Simulation summary

Ti3In2Se6 (C2/m) was studied in DFT (PBEsol), where its length of lattice vector a equals 6.137 Å, its lattice parameter b equals 10.64 Å and its length of lattice vector c equals 7.928 Å. TaMoSe₂Te₂ (P3m1) was studied in rVV10, where its length of lattice vector a equals 3.546 Å and its length of lattice vector c equals 27.21 Å. Co₅Ni₄ (I4/mmm) was studied in DFT (PBEsol), where its length of lattice vector a equals 7.341 Å and its length of lattice vector c equals 3.468 Å. Within DFT (PBEsol), a (001) film of Pb₃S₂Br₂ (around 8 Å in thickness, indices relative to the ordered structure's axes) is found to have a length of lattice vector a of 4.172 Å, a lattice parameter b of 13.81 Å, an average nearest-neighbor distance of 2.809 Å and a distance between the outermost atomic planes of 5.475 Å. Within DFT (r2SCAN), Zr₃PtNiAuZn₃ (P3) is found to have a length of lattice vector a of 7.135 Å and a length of lattice vector c of 3.465 Å. Ta₂VFe₃ (P6₃/mmc) was studied in DFT (PBEsol), where its length of lattice vector a equals 4.852 Å, its length of lattice vector c equals 7.606 Å, its ρ_calc equals 12.43 g/cm³, its average nearest-neighbor distance equals 2.477 Å and its shortest nearest-neighbor distance equals 2.342 Å. In the lab, CrCl3 (R-3) shows a = 5.942, c = 17.333 Å (BiI3 type, 225 K). In the lab, CrCl3 (hexagonal) shows a density of 2.87 g/cm³ (298 K). rhombohedral CrCl₃ was studied in r²SCAN+rVV10, where its length of lattice vector a equals 5.950 Å, its length of lattice vector c equals 17.15 Å, its ρ_calc equals 3.000 g/cm³, its average nearest-neighbor distance equals 2.343 Å and its avg. interlayer spacing equals 5.717 Å. Zr₄RhGe (I422) was studied in DFT (r2SCAN), where its length of lattice vector a equals 6.603 Å and its length of lattice vector c equals 5.455 Å. Within DFT (r2SCAN), Cd_In in Pd₈In₂Bi (Cmmm) (1 out of 6) is found to have a length of lattice vector a of 5.696 Å, a lattice parameter b of 5.692 Å, a length of lattice vector c of 11.67 Å, an average distance from the dopant site to its 12 nearest neighbors of 2.837 Å and a relative variation of the volume per atom of -0.069 %. Within DFT (r2SCAN), Ti₂Sn (Pnma) is found to have a length of lattice vector a of 5.580 Å, a lattice parameter b of 4.559 Å, a length of lattice vector c of 8.644 Å, a ρ_calc of 6.478 g/cm³, an average nearest-neighbor distance of 2.831 Å and a shortest nearest-neighbor distance of 2.825 Å. KNCO (R3m) was studied in hybrid DFT (HSE06), where its length of lattice vector a equals 4.206 Å, its length of lattice vector c equals 15.98 Å, its ρ_calc equals 1.650 g/cm³, its average nearest-neighbor distance equals 1.598 Å and its shortest nearest-neighbor distance equals 1.181 Å. Sb_Mo (site 1 of 2) in Mo₂VSnS₈ (P3m1) (1 out of 6) was studied in r²SCAN+rVV10, where its length of lattice vector a equals 3.342 Å, its length of lattice vector c equals 24.43 Å, its average distance from the dopant site to its 6 nearest neighbors equals 2.625 Å and its relative variation of the volume per atom equals 3.135 %.